Computed values

compound  space group  system  theory  average distance from each atom to its closest neighbor [Å]  height difference between the highest and lowest nuclei in the film [Å]  minimum distance between any two atoms [Å]
Be2Cd3S4Te  I-4m2  (100) face, t_film = 7.7 Å  PBEsol  2.274  6.711  2.038
WMo  P21/m  (001) surface, 15.4 Å film  PBEsol  2.627  13.73  2.501